Calculated properties

At the HSE06 hybrid DFT level, PtCoCu2Al4 (I4/mmm, no. 139) (remark: doubtful: it includes the strain energy of another functional's geometry) shows a ΔH_mix relative to PtCu3Al4 (Im-3m) and PtCo3Al4 (Im-3m) of 75.44 meV per atom.